Relaxed structures from a DFT study of interstitial H near the interface of amorphous HfO2 on amorphous SiO2

They can include metastable forms and reference structures, such as a clean host or a free molecule. Learned potentials proposed many of the starting structures, and made any amorphous part.

A periodic cell (HHf40O150Si35, charge +1), relaxed in r2SCAN:
226
Lattice="11 0 0 0 11 0 0 0 24.3671" pbc="T T T"
O 7.048 3.652 0.104
Hf 8.043 7.341 0.127
Si 8.04 2.351 0.184
Hf 3.268 10.716 0.26
O 0.817 8.613 0.481
O 1.206 3.273 0.572
O 7.081 1.206 0.911
Hf 4.353 7.569 0.922
O 9.356 2.795 1.07
Hf 10.619 4.648 1.125
Hf 10.805 10.224 1.225
O 1.553 0.243 1.321
O 6.268 8.014 1.264
O 8.734 5.756 1.37
O 9.065 8.681 1.409
Hf 7.32 10.067 1.491
O 3.963 0.836 1.876
O 3.379 9.225 1.906
O 9.146 0.152 1.98
Hf 2.26 2.132 2.074
O 0.614 5.946 2.302
O 4.242 3.3 2.425
O 3.45 6.666 2.486
Hf 5.712 1.898 2.607
O 7.438 2.939 2.93
O 5.848 10.761 2.882
O 0.32 1.719 3.04
O 0.245 9.106 2.964
Hf 9.33 1.901 3.1
Hf 7.869 4.918 3.064
O 9.843 4.155 3.215
Hf 1.694 7.648 3.226
O 7.639 9.216 3.335
O 1.856 3.708 3.369
O 5.925 5.416 3.503
Hf 9.394 8.288 3.463
Hf 3.711 10.46 3.512
Hf 3.883 4.941 3.603
O 2.633 1.081 3.982
O 8.286 6.65 4.127
Hf 0.384 5.059 4.319
O 8.265 0.604 4.364
O 10.932 7.131 4.5
O 2.762 8.797 4.504
O 5.493 1.659 4.576
O 2.208 6.04 4.619
Hf 6.692 10.185 4.829
Hf 1.162 2.046 5.015
O 10.019 2.357 5.201
O 4.692 10.247 5.222
O 7.609 4.423 5.329
O 3.938 3.892 5.369
Hf 6.571 6.29 5.424
O 6.157 8.252 5.352
O 9.328 9.038 5.384
O 4.539 6.318 5.603
O 0.352 0.225 5.686
O 1.284 3.934 5.797
O 10.155 5.314 6.02
Hf 9.258 0.385 6.099
Hf 4.157 8.401 6.131
Hf 4.524 2.129 6.23
Hf 9.871 7.311 6.353
Hf 9.012 3.661 6.496
O 2.509 1.735 6.648
Hf 2.783 5.218 6.568
O 7.358 10.647 6.693
O 7.954 6.715 6.987
O 8.396 1.852 7.163
O 0.52 8.083 7.199
Hf 0.92 10.113 7.208
O 2.867 9.789 7.296
O 4.942 0.563 7.521
O 5.933 2.858 7.542
O 3.151 7.076 7.457
O 9.894 10.351 7.769
O 5.137 8.749 7.894
O 0.064 3.034 8.027
O 1.247 5.551 8.025
O 3.404 3.891 8.09
Hf 6.828 0.933 8.229
O 8.824 4.28 8.412
O 5.682 5.74 8.351
Hf 1.869 2.287 8.528
O 1.033 0.43 8.723
Hf 7.744 6.02 8.923
Hf 1.686 7.417 8.887
Hf 4.039 10.416 8.952
O 9.747 6.556 9.146
Hf 5.227 3.86 9.202
Hf 10.804 4.644 9.196
H 3.205 5.288 9.209
Hf 4.905 7.44 9.323
O 3.446 1.389 9.505
O 8.478 1.058 9.646
O 3.184 8.599 9.641
O 6.102 10.434 9.584
O 0.425 8.918 9.676
Hf 10.168 10.747 9.746
O 6.932 7.612 9.807
O 3.357 6.003 9.876
O 6.035 2.147 10.061
O 6.964 4.54 10.18
O 1.379 3.542 10.312
O 0.917 6.2 10.546
Hf 8.029 2.836 10.603
O 9.048 9.278 10.667
O 9.838 3.723 10.871
Hf 10.337 7.632 10.904
O 4.011 3.779 10.968
Hf 7.052 9.365 11.011
O 10.861 0.914 11.135
O 5.092 8.363 11.29
O 3.907 10.669 11.28
Hf 4.176 1.759 11.432
Hf 2.438 5.028 11.59
Hf 0.227 2.623 11.903
O 8.892 6.622 11.897
Si 4.16 9.358 12.202
O 7.296 10.9 12.185
O 2.363 1.989 12.364
O 7.917 2.408 12.477
O 0.316 7.868 12.569
O 5.444 1.652 12.91
O 0.993 4.378 13.009
O 3.433 5.927 13.03
O 7.217 8.22 12.994
O 2.889 8.735 12.98
Si 6.991 1.203 13.078
Si 8.339 7.052 13.333
O 5.18 9.769 13.429
O 0.299 1.938 13.787
Si 1.832 1.477 13.86
O 1.987 10.905 13.966
Si 0.02 7.636 14.127
O 7.657 5.862 14.177
Si 6.127 8.693 14.169
O 9.622 4.186 14.259
O 9.412 7.798 14.3
Si 4.289 6.059 14.399
O 5.318 7.33 14.427
Si 2.273 9.387 14.351
Si 0.202 4.606 14.472
O 7.383 0.926 14.614
O 5.029 4.624 14.608
O 0.413 6.184 14.688
O 2.777 2.211 14.916
O 0.919 8.717 14.907
Si 8.366 4.763 15.144
O 7.019 9.394 15.322
O 3.354 9.315 15.546
O 7.193 3.801 15.739
O 0.687 3.91 15.836
O 3.433 6.297 15.77
Si 7.657 10.857 15.773
Si 5.577 3.911 15.97
O 9.223 10.926 16.213
O 4.933 2.45 16.283
Si 3.38 2.014 16.405
O 9.112 5.443 16.401
O 3.06 0.523 16.905
O 0.307 1.459 16.851
Si 3.354 9.952 17.031
O 6.892 0.282 17.121
Si 0.888 2.97 17.135
O 5.051 4.827 17.22
Si 4.17 6.202 17.222
Si 10.004 0.671 17.436
O 2.491 2.948 17.389
O 5.271 7.363 17.474
O 4.791 9.871 17.671
Si 8.913 5.724 17.972
O 2.387 9.086 17.986
O 9.149 1.821 18.23
O 7.588 6.553 18.184
Si 6.173 10.378 18.227
O 3.063 6.469 18.372
O 0.152 3.495 18.483
O 10.177 6.569 18.49
Si 6.417 7.516 18.608
O 6.992 9.03 18.6
O 10.355 10.569 18.573
O 8.698 4.349 18.782
Si 9.68 3.113 19.066
Si 2.587 7.88 19.059
O 5.953 0.26 19.542
O 1.185 7.631 19.75
Si 10.647 7.239 19.872
O 5.893 7.081 20.082
Si 9.886 10.204 20.084
O 3.637 8.357 20.217
O 9.833 8.598 20.228
O 8.429 10.799 20.441
Si 7.014 0.522 20.713
O 9.674 2.868 20.681
O 7.192 2.112 20.829
O 10.444 6.156 21.071
Si 4.721 7.534 21.105
O 10.956 10.876 21.11
Si 8.367 2.858 21.641
O 3.943 6.26 21.732
O 7.829 4.326 22.047
O 6.35 10.976 22.071
O 5.421 8.484 22.243
O 1.056 7.476 22.537
Si 0.447 0.295 22.579
O 0.996 1.838 22.601
Si 10.675 6.561 22.624
O 5.21 4.191 22.695
O 2.607 4.08 22.788
Si 3.885 5.114 22.892
O 1.752 10.249 22.94
O 8.579 2.039 23.044
Si 6.119 9.723 23.026
O 9.443 7.431 23.149
Si 6.692 4.605 23.178
Si 1.964 2.781 23.521
Si 1.635 8.619 23.478
O 6.75 6.141 23.597
O 10.827 5.324 23.666
O 3.212 8.569 23.847
O 7.496 9.33 23.806
O 10.427 10.945 23.753
O 3.067 1.765 24.153
O 3.937 5.888 24.308
O 5.223 10.239 24.295

A periodic cell (HHf40O150Si35, charge +1), relaxed in r2SCAN:
226
Lattice="11 0 0 0 11 0 0 0 24.3671" pbc="T T T"
O 7.065 3.635 0.111
Hf 8.036 7.348 0.127
Si 8.07 2.343 0.181
Hf 3.25 10.731 0.291
O 0.845 8.603 0.504
O 1.188 3.278 0.569
O 7.116 1.189 0.911
Hf 4.349 7.574 0.935
O 9.38 2.787 1.071
Hf 10.612 4.664 1.104
Hf 10.811 10.214 1.214
O 6.264 8.035 1.268
O 1.525 0.276 1.377
O 8.724 5.752 1.353
O 9.062 8.686 1.419
Hf 7.331 10.06 1.505
O 3.942 0.855 1.908
O 3.371 9.244 1.911
O 9.198 0.171 2.012
Hf 2.282 2.208 2.105
O 0.567 6 2.276
O 4.319 3.294 2.433
O 3.442 6.686 2.502
Hf 5.748 1.88 2.586
O 7.472 2.926 2.931
O 5.83 10.738 2.857
O 0.24 9.13 2.979
O 0.387 1.859 3.139
Hf 9.346 1.909 3.124
Hf 7.859 4.922 3.051
O 1.99 3.929 3.191
O 9.84 4.154 3.208
Hf 1.678 7.672 3.221
O 7.646 9.234 3.356
O 5.935 5.437 3.47
Hf 9.399 8.304 3.49
Hf 3.677 10.484 3.524
Hf 3.868 4.941 3.583
O 2.681 1.173 4.071
O 8.284 6.657 4.112
Hf 0.38 5.061 4.262
O 8.273 0.594 4.374
O 10.919 7.123 4.495
O 2.742 8.825 4.498
O 5.573 1.622 4.557
O 2.183 6.083 4.641
Hf 6.667 10.219 4.823
Hf 1.114 1.958 5.132
O 9.982 2.309 5.24
O 4.66 10.286 5.229
O 7.584 4.431 5.307
O 6.127 8.279 5.34
O 3.933 3.891 5.409
Hf 6.552 6.313 5.388
O 9.345 9.021 5.421
O 4.52 6.334 5.568
O 1.281 3.901 5.681
O 0.335 0.17 5.78
O 10.152 5.278 5.994
Hf 9.218 0.369 6.142
Hf 4.141 8.422 6.146
Hf 4.497 2.048 6.157
Hf 9.859 7.263 6.364
Hf 8.973 3.658 6.477
Hf 2.751 5.266 6.484
O 2.506 1.782 6.738
O 7.33 10.64 6.695
O 7.923 6.7 6.963
O 8.317 1.865 7.163
O 0.522 7.995 7.201
O 2.831 9.811 7.271
Hf 0.863 9.995 7.292
O 4.929 0.54 7.5
O 5.783 2.869 7.534
O 3.147 7.062 7.453
O 9.843 10.351 7.822
O 5.097 8.74 7.91
O 0.05 2.993 7.992
O 1.244 5.507 7.982
Hf 6.778 0.949 8.242
O 3.3 3.978 8.207
O 8.799 4.267 8.396
O 5.67 5.733 8.351
Hf 1.791 2.179 8.611
O 1.013 0.351 8.792
H 2.911 4.629 8.833
Hf 7.717 6.03 8.908
Hf 1.721 7.334 8.94
Hf 4.027 10.396 8.944
O 9.726 6.553 9.072
Hf 5.246 3.889 9.244
Hf 10.786 4.631 9.156
Hf 4.843 7.404 9.364
O 3.464 1.388 9.506
O 8.472 1.053 9.647
O 3.15 8.641 9.622
O 0.413 8.871 9.632
O 6.088 10.443 9.584
O 6.904 7.601 9.811
Hf 10.127 10.751 9.791
O 6.065 2.155 10.038
O 3.343 6.089 9.974
O 6.972 4.546 10.191
O 1.39 3.532 10.285
O 0.845 6.145 10.504
Hf 8.05 2.835 10.598
O 9.034 9.261 10.682
O 9.846 3.745 10.85
Hf 10.313 7.601 10.864
O 4.039 3.765 10.969
Hf 7.028 9.351 11.003
O 10.842 0.974 11.124
O 5.071 8.372 11.292
O 3.898 10.67 11.297
Hf 4.173 1.745 11.441
Hf 2.514 5.086 11.527
O 8.857 6.598 11.848
Hf 0.242 2.678 11.917
Si 4.148 9.36 12.216
O 7.295 10.884 12.183
O 2.369 1.992 12.361
O 7.937 2.394 12.467
O 0.311 7.824 12.524
O 5.461 1.652 12.9
O 1.001 4.404 12.999
O 3.454 5.924 13.047
O 7.194 8.198 12.974
O 2.871 8.732 12.979
Si 7.006 1.194 13.07
Si 8.319 7.026 13.29
O 5.171 9.757 13.444
O 0.31 1.951 13.787
Si 1.839 1.486 13.859
O 1.996 10.915 13.957
O 7.651 5.834 14.142
Si 0.007 7.628 14.087
O 9.397 7.778 14.244
Si 6.131 8.683 14.172
O 9.64 4.194 14.262
Si 2.248 9.391 14.343
Si 4.298 6.05 14.417
Si 0.224 4.623 14.462
O 5.328 7.325 14.461
O 7.397 0.922 14.608
O 5.043 4.617 14.626
O 0.417 6.202 14.695
O 2.795 2.209 14.913
O 0.871 8.743 14.859
Si 8.373 4.764 15.134
O 7.046 9.389 15.306
O 3.313 9.299 15.548
O 7.211 3.796 15.745
O 0.705 3.927 15.832
O 3.446 6.283 15.793
Si 7.683 10.85 15.761
Si 5.595 3.903 15.983
O 9.252 10.926 16.194
O 4.95 2.441 16.291
Si 3.393 2.01 16.404
O 9.097 5.481 16.384
O 0.324 1.47 16.835
O 3.065 0.521 16.907
Si 3.36 9.949 17.025
O 6.933 0.27 17.119
Si 0.905 2.981 17.125
O 5.072 4.816 17.238
Si 4.184 6.188 17.242
Si 10.024 0.678 17.419
O 2.507 2.952 17.384
O 5.28 7.352 17.504
O 4.82 9.871 17.611
Si 8.925 5.735 17.961
O 2.416 9.089 18.007
O 9.165 1.825 18.215
O 7.609 6.564 18.219
Si 6.184 10.376 18.213
O 3.074 6.46 18.391
O 0.169 3.496 18.478
O 10.2 6.57 18.475
Si 6.425 7.513 18.636
O 6.987 9.03 18.624
O 10.378 10.581 18.562
O 8.715 4.351 18.756
Si 9.693 3.117 19.052
Si 2.604 7.875 19.072
O 5.954 0.269 19.521
O 1.196 7.636 19.757
Si 10.656 7.247 19.858
O 5.905 7.073 20.11
Si 9.897 10.213 20.068
O 3.65 8.35 20.235
O 9.838 8.606 20.206
O 8.44 10.813 20.418
Si 7.018 0.523 20.693
O 9.675 2.875 20.668
O 7.194 2.113 20.825
O 10.436 6.174 21.063
Si 4.731 7.529 21.127
O 10.966 10.872 21.107
Si 8.371 2.859 21.633
O 3.95 6.257 21.756
O 6.36 10.968 22.05
O 7.828 4.322 22.052
O 5.426 8.481 22.265
O 1.047 7.491 22.539
Si 0.448 0.292 22.578
O 1.002 1.832 22.604
Si 10.666 6.577 22.614
O 5.211 4.182 22.721
O 2.608 4.08 22.802
Si 3.889 5.11 22.914
O 8.597 2.039 23.037
Si 6.11 9.74 23.031
O 1.753 10.252 22.963
Si 6.697 4.594 23.191
O 9.437 7.447 23.151
Si 1.956 2.782 23.531
Si 1.646 8.617 23.488
O 10.819 5.331 23.646
O 6.752 6.131 23.611
O 10.422 10.935 23.746
O 7.483 9.346 23.821
O 3.221 8.564 23.854
O 3.059 1.779 24.183
O 3.941 5.884 24.331
O 5.196 10.281 24.274

A periodic cell (HHf40O150Si35, net moment 1 μB), relaxed in r2SCAN:
226
Lattice="11 0 0 0 11 0 0 0 24.3671" pbc="T T T"
O 7.036 3.723 0.058
Si 7.982 2.4 0.179
Hf 8.047 7.372 0.155
Hf 3.341 10.781 0.202
O 1.207 3.284 0.55
O 0.866 8.746 0.627
O 7.009 1.293 0.919
Hf 4.353 7.613 0.88
O 9.297 2.822 1.075
Hf 10.587 4.616 1.146
O 6.263 8.028 1.202
O 1.67 0.288 1.263
O 9.062 8.744 1.381
Hf 10.833 10.45 1.411
O 8.707 5.866 1.518
Hf 7.264 10.113 1.454
O 4.006 0.928 1.849
O 3.499 9.319 1.832
O 8.994 0.171 1.965
Hf 2.244 2.126 2.048
O 0.645 5.882 2.256
O 4.152 3.41 2.51
O 3.471 6.732 2.453
Hf 5.656 1.98 2.697
O 0.137 1.364 2.876
O 5.85 10.822 2.918
O 7.367 3.053 2.976
O 0.191 9.168 3.012
Hf 9.224 1.902 3.099
O 9.808 4.139 3.226
Hf 1.624 7.649 3.165
Hf 7.897 5.007 3.25
O 7.535 9.132 3.257
O 1.476 3.449 3.388
Hf 9.337 8.295 3.381
Hf 3.737 10.484 3.466
Hf 4.016 5.099 3.667
O 5.979 5.54 3.687
O 2.541 1.028 3.896
O 8.158 0.616 4.345
Hf 0.384 5.01 4.307
O 8.382 6.688 4.361
O 10.945 7.126 4.386
O 2.755 8.797 4.385
O 2.214 5.956 4.506
O 5.335 1.721 4.622
Hf 6.693 10.08 4.822
Hf 1.12 1.977 4.975
O 10 2.327 5.154
O 4.698 10.189 5.187
O 3.876 3.893 5.312
O 9.23 9.13 5.275
O 6.151 8.156 5.403
O 7.661 4.447 5.469
O 0.278 0.166 5.662
O 4.478 6.286 5.686
O 1.269 3.891 5.803
Hf 6.527 6.222 5.778
O 10.198 5.318 6.026
Hf 9.193 0.349 6.058
Hf 4.105 8.402 6.067
Hf 9.783 7.319 6.176
Hf 4.448 2.212 6.346
O 2.418 1.653 6.603
Hf 9.118 3.62 6.579
Hf 2.712 5.155 6.558
O 7.294 10.644 6.679
O 2.614 7.227 6.945
O 8.371 1.841 7.142
O 8.058 6.819 7.106
O 0.293 8.116 7.188
Hf 0.814 10.114 7.227
O 2.772 9.787 7.336
O 4.891 0.535 7.522
O 5.922 2.864 7.598
O 9.791 10.368 7.765
O 3.436 3.68 7.945
O 5.017 8.607 7.861
O 0.021 3.049 7.992
H 3.642 6.465 8.017
O 1.299 5.475 8.098
O 5.899 5.735 8.093
Hf 6.775 0.958 8.214
Hf 1.843 2.244 8.505
O 8.825 4.238 8.487
O 0.877 0.471 8.709
Hf 1.615 7.432 8.754
Hf 4.026 10.306 8.919
Hf 7.83 6.007 8.982
Hf 5.126 3.973 9.261
Hf 10.837 4.602 9.262
O 9.826 6.464 9.314
Hf 4.963 7.325 9.416
O 3.33 1.226 9.489
O 8.421 1.089 9.648
O 3.184 8.394 9.594
O 0.431 8.935 9.623
O 6.095 10.376 9.556
Hf 10.089 10.782 9.743
O 6.984 7.567 9.867
O 5.965 2.162 10.057
O 3.942 5.73 10.055
O 6.899 4.588 10.211
O 1.389 3.502 10.287
O 1.121 6.271 10.531
Hf 7.979 2.872 10.596
O 9.07 9.247 10.679
O 9.841 3.67 10.907
Hf 10.44 7.658 10.94
O 3.965 3.571 11.013
Hf 7.069 9.345 11.005
O 10.794 0.879 11.175
O 5.126 8.311 11.323
O 3.873 10.529 11.252
Hf 4.184 1.616 11.386
Hf 2.6 5.04 11.474
Hf 0.278 2.587 11.907
O 9.014 6.624 11.959
Si 4.183 9.285 12.232
O 7.321 10.891 12.163
O 2.36 1.829 12.341
O 7.824 2.431 12.464
O 0.365 7.948 12.623
O 5.402 1.538 12.921
O 1.043 4.331 12.975
O 3.478 5.886 13.029
O 7.277 8.208 13.005
Si 6.97 1.179 13.064
O 2.936 8.671 13.051
Si 8.413 7.059 13.369
O 5.219 9.738 13.429
O 0.327 1.905 13.798
Si 1.85 1.405 13.856
O 1.963 10.834 14.04
O 7.719 5.867 14.206
Si 0.068 7.622 14.166
Si 6.169 8.664 14.168
O 9.655 4.153 14.268
Si 0.252 4.561 14.422
Si 4.326 6.033 14.387
O 5.361 7.302 14.417
O 9.464 7.81 14.359
Si 2.319 9.33 14.413
O 7.422 0.9 14.59
O 5.083 4.61 14.617
O 0.435 6.142 14.647
O 2.812 2.156 14.894
O 0.997 8.63 15.008
Si 8.421 4.752 15.16
O 7.045 9.371 15.331
O 3.427 9.302 15.587
O 7.239 3.8 15.765
O 0.722 3.889 15.813
O 3.478 6.286 15.764
Si 7.657 10.847 15.768
Si 5.62 3.909 15.983
O 4.96 2.454 16.284
O 9.205 10.91 16.272
Si 3.408 2.005 16.386
O 9.164 5.434 16.422
O 3.11 0.522 16.922
O 0.312 1.446 16.853
O 6.822 0.287 17.071
Si 0.906 2.959 17.115
Si 3.369 9.95 17.065
O 5.087 4.826 17.232
Si 4.222 6.212 17.211
O 2.51 2.935 17.368
O 5.345 7.358 17.436
Si 10.015 0.67 17.464
O 4.766 9.832 17.785
Si 8.964 5.731 17.987
O 2.352 9.098 17.987
O 9.157 1.827 18.246
O 7.656 6.584 18.211
Si 6.173 10.388 18.224
O 3.119 6.508 18.361
O 0.173 3.487 18.468
O 10.236 6.558 18.521
Si 6.464 7.54 18.593
O 7.033 9.059 18.572
O 10.397 10.598 18.621
O 8.729 4.359 18.799
Si 9.706 3.118 19.074
Si 2.61 7.901 19.059
O 5.98 0.298 19.52
O 1.238 7.612 19.794
Si 10.693 7.239 19.904
O 5.913 7.123 20.061
Si 9.903 10.213 20.12
O 3.666 8.411 20.193
O 9.877 8.604 20.236
O 8.428 10.786 20.434
Si 7.034 0.548 20.696
O 9.704 2.878 20.69
O 7.227 2.135 20.797
O 10.488 6.174 21.114
Si 4.737 7.577 21.082
O 10.91 10.891 21.196
Si 8.382 2.885 21.636
O 3.939 6.308 21.69
O 6.353 0.012 22.047
O 7.838 4.359 22.002
O 5.432 8.524 22.224
O 0.994 1.879 22.592
O 5.215 4.25 22.631
Si 0.431 0.34 22.651
Si 10.656 6.592 22.673
O 1.025 7.519 22.667
O 2.597 4.132 22.754
Si 3.884 5.16 22.851
O 8.552 2.071 23.046
Si 6.159 9.749 23
O 1.734 10.294 22.972
Si 6.697 4.661 23.128
O 9.418 7.471 23.143
Si 1.977 2.822 23.494
O 6.777 6.193 23.545
Si 1.606 8.691 23.58
O 10.746 5.335 23.7
O 3.212 8.627 23.823
O 7.528 9.358 23.772
O 10.456 0.045 23.875
O 3.115 1.823 24.081
O 3.939 5.926 24.265
O 5.295 10.28 24.285

A periodic cell (HHf40O150Si35, net moment 1 μB), relaxed in r2SCAN:
226
Lattice="11 0 0 0 11 0 0 0 24.3671" pbc="T T T"
O 7.047 3.634 0.083
Hf 8.05 7.326 0.142
Si 8.039 2.336 0.177
Hf 3.269 10.704 0.259
O 0.799 8.603 0.453
O 1.209 3.264 0.564
O 7.088 1.188 0.905
Hf 4.355 7.58 0.913
O 9.349 2.781 1.06
Hf 10.614 4.632 1.139
Hf 10.803 10.204 1.222
O 1.544 0.227 1.296
O 6.274 8.006 1.259
O 8.736 5.748 1.372
O 9.069 8.667 1.417
Hf 7.333 10.054 1.507
O 3.963 0.815 1.868
O 3.389 9.224 1.89
O 9.154 0.138 1.987
Hf 2.265 2.105 2.066
O 0.64 5.911 2.292
O 4.286 3.281 2.35
O 3.458 6.666 2.464
Hf 5.72 1.869 2.621
O 7.431 2.933 2.925
O 5.848 10.745 2.876
O 0.31 1.766 2.989
O 0.262 9.08 2.956
Hf 9.325 1.902 3.104
Hf 7.896 4.905 3.089
O 9.843 4.142 3.208
Hf 1.686 7.597 3.253
O 7.646 9.205 3.348
O 1.959 3.713 3.352
Hf 3.909 4.907 3.507
O 5.942 5.434 3.495
Hf 9.414 8.288 3.487
Hf 3.676 10.45 3.523
O 2.576 1.054 3.935
O 8.305 6.655 4.139
Hf 0.478 4.966 4.325
O 8.239 0.592 4.353
O 10.927 7.1 4.516
O 2.752 8.784 4.508
O 5.451 1.651 4.586
O 2.285 6.025 4.608
Hf 6.678 10.195 4.826
Hf 1.121 2.116 4.979
O 9.955 2.289 5.214
O 4.679 10.237 5.217
O 4.087 3.956 5.305
O 7.651 4.431 5.321
Hf 6.595 6.314 5.414
O 6.189 8.274 5.381
O 9.362 9.039 5.399
O 0.335 0.215 5.674
O 4.587 6.386 5.659
O 1.472 3.955 5.878
Hf 9.252 0.369 6.085
O 10.24 5.271 6.123
Hf 4.17 8.426 6.168
Hf 4.516 2.186 6.268
Hf 9.895 7.273 6.348
Hf 9.034 3.648 6.509
Hf 2.938 5.245 6.492
O 2.524 1.703 6.608
O 7.338 10.655 6.692
O 7.962 6.695 6.983
O 8.409 1.839 7.179
Hf 0.89 10.079 7.17
O 0.522 8.011 7.256
O 2.847 9.809 7.301
O 4.945 0.59 7.509
O 3.114 7.099 7.476
O 5.962 2.881 7.578
O 9.875 10.324 7.769
O 5.109 8.756 7.936
O 0.011 3.058 8.014
O 3.45 3.795 7.974
Hf 6.833 0.956 8.216
O 1.399 5.434 8.172
O 5.648 5.76 8.342
Hf 1.846 2.272 8.438
O 8.748 4.235 8.455
O 0.986 0.437 8.662
H 2.095 5.052 8.743
Hf 7.692 6.018 8.915
Hf 4.042 10.445 8.935
Hf 1.742 7.471 8.989
O 9.709 6.517 9.144
Hf 5.156 3.915 9.201
Hf 10.688 4.596 9.256
Hf 4.853 7.426 9.389
O 3.381 1.387 9.498
O 6.105 10.46 9.581
O 8.457 1.079 9.666
O 3.169 8.694 9.671
O 0.417 8.927 9.706
Hf 10.158 10.762 9.732
O 6.909 7.597 9.838
O 3.352 6.139 10.002
O 5.983 2.171 10.08
O 6.911 4.571 10.207
O 1.367 3.565 10.276
O 0.849 6.21 10.529
Hf 7.959 2.852 10.608
O 9.027 9.288 10.65
O 9.812 3.703 10.89
Hf 10.299 7.628 10.892
O 3.994 3.782 10.961
Hf 7.036 9.382 10.993
O 10.88 0.923 11.112
O 5.089 8.394 11.316
O 3.92 10.694 11.298
Hf 4.176 1.768 11.411
Hf 2.495 5.106 11.51
Hf 0.27 2.633 11.884
O 8.872 6.617 11.913
Si 4.154 9.386 12.221
O 7.259 10.897 12.205
O 2.366 1.981 12.361
O 7.862 2.418 12.483
O 0.281 7.887 12.557
O 5.404 1.653 12.931
O 0.973 4.393 12.981
O 7.197 8.223 13.005
O 2.87 8.754 12.976
Si 6.951 1.206 13.088
O 3.427 5.929 13.054
Si 8.318 7.058 13.342
O 5.153 9.777 13.472
O 0.303 1.947 13.773
Si 1.834 1.483 13.854
O 1.971 10.913 13.988
Si 10.998 7.64 14.114
O 7.644 5.867 14.195
Si 6.112 8.694 14.183
O 9.609 4.186 14.261
O 9.393 7.807 14.306
Si 0.198 4.61 14.436
Si 4.278 6.057 14.412
Si 2.252 9.39 14.351
O 5.308 7.332 14.457
O 7.357 0.933 14.625
O 5.03 4.627 14.629
O 0.39 6.19 14.675
O 2.78 2.211 14.915
O 0.897 8.718 14.899
Si 8.364 4.764 15.15
O 7.013 9.396 15.335
O 3.324 9.307 15.554
O 7.193 3.803 15.759
O 0.685 3.92 15.812
O 3.426 6.288 15.79
Si 7.65 10.86 15.773
Si 5.577 3.912 15.986
O 9.222 10.933 16.199
O 4.929 2.451 16.299
Si 3.373 2.017 16.405
O 9.113 5.444 16.406
O 0.3 1.469 16.836
O 3.052 0.527 16.914
Si 3.347 9.955 17.03
O 6.909 0.281 17.138
Si 0.879 2.985 17.111
O 5.051 4.824 17.241
Si 4.166 6.197 17.236
Si 10 0.679 17.422
O 2.48 2.956 17.382
O 5.263 7.362 17.488
O 4.798 9.876 17.64
Si 8.914 5.729 17.973
O 2.394 9.092 18.004
O 9.144 1.83 18.215
O 7.591 6.563 18.181
Si 6.168 10.377 18.229
O 3.059 6.467 18.387
O 0.141 3.507 18.462
O 10.179 6.572 18.492
Si 6.412 7.511 18.617
O 6.977 9.028 18.618
O 10.354 10.579 18.561
O 8.692 4.356 18.786
Si 9.675 3.118 19.056
Si 2.59 7.881 19.071
O 5.934 0.257 19.543
O 1.185 7.635 19.756
Si 10.646 7.241 19.878
O 5.892 7.061 20.087
Si 9.884 10.211 20.073
O 3.646 8.355 20.223
O 9.832 8.604 20.217
O 8.42 10.8 20.413
Si 7.006 0.517 20.707
O 9.671 2.86 20.668
O 7.189 2.106 20.819
O 10.433 6.157 21.07
Si 4.726 7.524 21.113
O 10.944 10.887 21.102
Si 8.366 2.85 21.635
O 3.937 6.254 21.73
O 7.83 4.319 22.033
O 6.36 10.962 22.066
O 5.436 8.472 22.241
O 1.054 7.46 22.524
Si 0.442 0.29 22.578
O 0.994 1.833 22.595
Si 10.67 6.549 22.631
O 5.214 4.191 22.679
O 2.612 4.07 22.783
Si 3.887 5.107 22.893
O 1.744 10.238 22.916
O 8.578 2.027 23.032
Si 6.132 9.712 23.03
O 9.44 7.427 23.15
Si 6.696 4.598 23.17
Si 1.963 2.772 23.52
Si 1.628 8.612 23.461
O 6.76 6.133 23.589
O 10.82 5.309 23.663
O 10.42 10.938 23.748
O 3.205 8.56 23.829
O 7.506 9.324 23.81
O 3.069 1.751 24.137
O 3.947 5.883 24.304
O 5.219 10.222 24.281
